Simulation summary

## CeSc2In9(BO3)12 (P312)
r2SCAN meta-GGA results
formation enthalpy: -2.53 eV/atom

## Ca12Ga8Al3Si12AsN36 (P1)
r2SCAN meta-GGA results
formation enthalpy: -1.21 eV/atom

## Tl3O(BrO4) (P21)
r2SCAN meta-GGA results
formation enthalpy: -0.20 eV/atom

## HfZn3 (Pm-3m)
r2SCAN meta-GGA results
formation enthalpy: -0.22 eV/atom

## Hf2NF2 (P-3m1)
r²SCAN+rVV10 results
formation enthalpy: -2.55 eV/atom

## Ti14Nb5O4N17 (P3m1)
r2SCAN meta-GGA results
formation enthalpy: -1.95 eV/atom

## PtP4F12 (I-43m)
r²SCAN+rVV10 results
formation enthalpy: -2.50 eV/atom

## Cs2SrCaBr6 (P2_1/c)
r2SCAN meta-GGA results
formation enthalpy: -2.27 eV/atom